When a neutral thallium antisite on the tellurium site (TlTe) in tetragonal Tl5Te2Br [I4/mcm] (32-atom supercell) is calculated with vdW-DF-cx, the computed width of the largest electronic gap close to E_F is 0.360 eV and the computed occupied-unoccupied gap is 0.000 eV.
When 3R-CuYO2 is calculated with HSE06, the computed width of the largest electronic gap close to E_F is 3.947 eV and the computed occupied-unoccupied gap is 3.947 eV. As measured, CuYO2 (phase not stated) has an optical gap of 3.5 eV.
We ran HSE06+D3(BJ) on the neutral chlorine vacancy (VCl) in monoclinic ZrCl2I2 [P2/c] (30-atom supercell) and found that its computed width of the largest electronic gap close to E_F is 1.736 eV, its computed occupied-unoccupied gap is 1.081 eV, its net spin magnetisation per cell is 1 μB and its maximum local spin moment is 0.508 μB.
We ran r2SCAN on silver at the cadmium position (AgCd) in monoclinic ZnCdMg4S6 [P2/m] (substituted fraction x = 1/4) and found that its computed width of the largest electronic gap close to E_F is 1.332 eV and its computed occupied-unoccupied gap is 0.100 eV.